formula & symmetry & case & experiment & theory & remark & result \\
\hline
K$_{3}$Sc$_{3}$Se$_{2}$STe$_{3}$ & Cm & +1.6% uniaxial strain along [100], other dimensions held & - & r2SCAN & - & energy relative to the unstrained cell 1.724 meV/atom; uniaxial stress, positive in tension 1.187 GPa \\
SiC & P3m1 & -1.5% uniaxial strain along [11-20] & unstrained SiC (wurtzite, P63mc): refractive index 2.648 (at 589.5 nm) & HSE06+BSE & - & refractive index at 589 nm with excitons 2.701 \\
Pd$_{2}$B & Pnnm & +2% uniaxial strain along [001], other dimensions held & - & HSEsol & without LO-TO splitting & highest zone-center phonon frequency 576 cm-1 \\
TiZr2N3 & P63/mmc & - & - & TM & - & calculated band gap 0.00 eV \\
ScSb$_{2}$Se$_{2}$S$_{2}$Br & C2/m & +1% uniaxial strain along [010] & - & r2SCAN+D3(BJ) & without LO-TO splitting & highest zone-center phonon frequency 293 cm-1 \\
CaSb$_{2}$S$_{3}$O & Cm & on the lattice of CaIn2S3O & - & r2SCAN+D3(BJ)-ATM & doubtful & mean electronic relative permittivity 8.652; long-wavelength refractive index (mean over directions) 2.941 \\
Mg$_{2}$SeTe & P3m1 & - & - & QSGW & - & calculated band gap 3.73 eV \\
Mg$_{4}$TeSe$_{3}$ & P$\bar{4}$3m & - & - & HSE06 & - & calculated band gap 3.02 eV \\
Ba2Cu3AgO4 & C2/m & +1% uniaxial strain along [010] & - & PBEsol & - & calculated band gap 1.41 eV \\
CuZnInSe$_{3}$ & Cm & - & - & PBEsol & - & formation energy -0.48 eV/atom \\
MgCdZnO$_{3}$ & P$\bar{3}$m1 & -3% uniaxial strain along [0001] & - & HSEsol & - & calculated smallest direct gap 2.727 eV \\
Cs$_{2}$SiP$_{2}$ & Ibam & - & - & LDA & doubtful: it includes the strain energy of another functional's geometry & formation energy -0.55 eV/atom \\